DFT results

Compound	Space group	System	Method	Result	expt.
YAlN₂	P4/mmm, No. 123	-	DFT-PBEsol	density 5.004 g/cm³; mean distance to the nearest neighbour 2.277 Å; lattice constant a 3.239 Å; lattice constant c 4.553 Å; mean distance from the Y site to its 6 nearest neighbours 2.286 Å	-
pyrochlore Lu2Ge2O7	Fd-3m	-	DFT-PBEsol	density 8.526 g/cm³; mean distance to the nearest neighbour 1.964 Å; lattice constant a 9.817 Å; mean distance from the Ge site to its 6 nearest neighbours 1.903 Å	-
TaGe	F4̄3m, No. 216	-	DFT-PBEsol	density 8.682 g/cm³; mean distance to the nearest neighbour 2.507 Å; lattice constant a 5.789 Å; mean distance from the Ta site to its 4 nearest neighbours 2.507 Å	-
Hg₈WSSe₆	P3m1, No. 156	-	rVV10	density 7.597 g/cm³; mean distance to the nearest neighbour 2.650 Å; lattice constant a 4.364 Å; lattice constant c 30.41 Å; mean distance from the Hg site to its first shell of neighbours 2.935 Å	-
Ta2AgCu3	P3m1	-	DFT-r2SCAN	density 12.12 g/cm³; mean distance to the nearest neighbour 2.682 Å; lattice constant a 2.782 Å; lattice constant c 13.49 Å; mean distance from the Ta site to its 12 nearest neighbours 2.809 Å	-
Si	Pm-3m	started as R-3m	rev-vdW-DF2	density 2.846 g/cm³; mean distance to the nearest neighbour 2.540 Å; lattice constant a 2.540 Å; shortest distance from Si to another atom 2.540 Å	Si (cubic, Fd-3m): density = 2.328 g/cm³ (300 K)
MoSTe	R3m	-	PBE+D3(BJ)	density 6.949 g/cm³; mean distance to the nearest neighbour 2.516 Å; lattice constant a 3.326 Å; lattice constant c 19.12 Å; mean distance from the Mo site to its 6 nearest neighbours 2.565 Å	-
Ba₂ZrPbO₆	Fm3̄m, No. 225	-3% biaxial strain in the (001) plane	DFT-PBE	density 7.379 g/cm³; mean distance to the nearest neighbour 2.245 Å; shortest distance from O to its first shell of neighbours 2.042 Å; longest distance from O to its first shell of neighbours 2.242 Å; strain normal to the (001) plane 2.105 %	-
H₄PF	P6₃mc, No. 186	-	DFT-PBE	density 0.915 g/cm³; mean distance to the nearest neighbour 1.497 Å; lattice constant a 5.190 Å; lattice constant c 8.402 Å; mean distance from the P site to its 4 nearest neighbours 1.454 Å	-
Ga5AlN5P	Cm	-	DFT-PBE	density 5.107 g/cm³; mean distance to the nearest neighbour 1.989 Å; lattice constant a 12.27 Å; lattice constant b 3.317 Å; lattice constant c 7.923 Å; β of the conventional cell 106.1 °	-
ZnSiO₃ ilmenite	-	-	DFT-PBEsol	density 5.200 g/cm³; mean distance to the nearest neighbour 1.819 Å; lattice constant a 4.765 Å; lattice constant c 13.78 Å; shortest distance from Zn to another atom 1.976 Å	density = 5.253 g/cm³ (ilmenite, X-ray density, powder X-ray diffraction), a = 4.746, c = 13.757 Å (ilmenite)
PbGeO₂	P4/nmm, No. 129	-	rVV10	density 7.153 g/cm³; mean distance to the nearest neighbour 2.202 Å; lattice constant a 3.856 Å; lattice constant c 9.738 Å; mean distance from the Pb site to its 4 nearest neighbours 2.319 Å	-
rock-salt AgCl	Fm3̄m, No. 225	-1.6% uniaxial strain along [001]	DFT-PBE	density 5.415 g/cm³; mean distance to the nearest neighbour 2.758 Å; shortest distance from Ag to its first shell of neighbours 2.758 Å; longest distance from Ag to its first shell of neighbours 2.823 Å; mean transverse strain 0.707 %	unstrained AgCl (Fm-3m): density = 5.56 g/cm³ (single crystal, 293 K)
LaSbAl2O6	R32	-	DFT-PBE	density 6.217 g/cm³; mean distance to the nearest neighbour 2.014 Å; lattice constant a 5.387 Å; lattice constant c 13.09 Å; mean distance from the Sb site to its 3 nearest neighbours 2.334 Å	-
Nb₂CoGaS₂	Pm, No. 6	-	DFT-PBE	density 6.773 g/cm³; mean distance to the nearest neighbour 2.346 Å; lattice constant a 5.038 Å; lattice constant b 3.347 Å; lattice constant c 5.985 Å; β of the conventional cell 113.1 °	-
Ni₃Zn₃GaPb	Amm2, No. 38	-	DFT-PBEsol	density 9.707 g/cm³; mean distance to the nearest neighbour 2.506 Å; lattice constant a 4.207 Å; lattice constant b 5.536 Å; lattice constant c 9.537 Å; mean distance from the Pb site to its 12 nearest neighbours 2.748 Å	-
LiCl	Pm-3m	-	DFT-PBE	density 1.994 g/cm³; mean distance to the nearest neighbour 2.841 Å; lattice constant a 3.280 Å; shortest distance from Li to another atom 2.841 Å	LiCl (Fm-3m): density = 2.068 g/cm³ (single crystal, 295 K)
Sr₂HfSnO₆	P4/mmm, No. 123	started as P4mm	DFT-PBEsol	density 6.950 g/cm³; mean distance to the nearest neighbour 2.202 Å; lattice constant a 4.090 Å; lattice constant c 8.121 Å; shortest distance from Sn to another atom 2.022 Å	-
CaCuGaP₂	I4̄m2, No. 119	-	DFT-PBEsol	density 4.437 g/cm³; mean distance to the nearest neighbour 2.562 Å; lattice constant a 3.754 Å; lattice constant c 12.49 Å; mean distance from the Ca site to its 8 nearest neighbours 3.090 Å	-
NaAlO₂	Fd3̄m, No. 227	-	DFT-PBE	density 2.108 g/cm³; mean distance to the nearest neighbour 2.134 Å; lattice constant a 8.023 Å; mean distance from the Na site to its 20 nearest neighbours 3.385 Å	NaAlO2 (β, Pna21): density = 2.693 g/cm³
Ba₂TaTiO₆	P4/mmm, No. 123	-	DFT-r2SCAN	density 7.466 g/cm³; mean distance to the nearest neighbour 2.173 Å; lattice constant a 4.051 Å; lattice constant c 8.127 Å; mean distance from the Ti site to its 6 nearest neighbours 2.036 Å	-
La₂MoSbS₂	P4̄m2, No. 115	-	DFT-PBE	density 6.222 g/cm³; mean distance to the nearest neighbour 2.870 Å; lattice constant a 3.981 Å; lattice constant c 9.423 Å; mean distance from the S site to its 4 nearest neighbours 2.897 Å	-
RbTlF₄	P4/mbm, No. 127	-	DFT-PBE	density 4.974 g/cm³; mean distance to the nearest neighbour 2.348 Å; lattice constant a 5.964 Å; lattice constant c 6.867 Å; mean distance from the Tl site to its 6 nearest neighbours 2.194 Å	RbTlF4 (Pca21): density = 5.77 g/cm³ (measured density)
NaAg₂BiTe₄	I4̄2m, No. 121	-	DFT-PBEsol	density 5.676 g/cm³; mean distance to the nearest neighbour 2.790 Å; lattice constant a 6.837 Å; lattice constant c 11.99 Å; mean distance from the Bi site to its 4 nearest neighbours 2.884 Å	-